formula  system  method  remark  result
amorphous ternary oxide containing indium and gallium in a mole ratio of 1 to 5  O atom (bonded to 3 Ga; 3.62 Å from the defect) at an O vacancy holding two H (charge +2; as one H on metal and a hydroxyl; the missing O was bonded to 1 In and 2 Ga; nearest metals Ga at 1.8 Å, Ga at 1.9 Å, In at 2.5 Å, Ga at 3.2 Å and Ga at 3.6 Å)  LAK on r²SCAN geometries  such values missed their lab check; a learned potential made the glass  quadrupole coupling C_Q of ¹⁷O 5.78 MHz
rutile germanium dioxide  Rh replacing Ge (Rh_Ge), charge 0, spin 1/2, about D2h symmetry, nucleus: O with 3 Ge at 1.88 to 1.91 Å, 3.93 Å from the atom with the most spin, mean of 8 alike  HSE  -  principal ¹⁷O hyperfine value (smallest in size) -0.01 MHz; principal ¹⁷O hyperfine value (middle in size) -0.05 MHz; principal ¹⁷O hyperfine value (largest in size) -1.79 MHz; core-polarization part of the isotropic ¹⁷O hyperfine coupling 0.33 MHz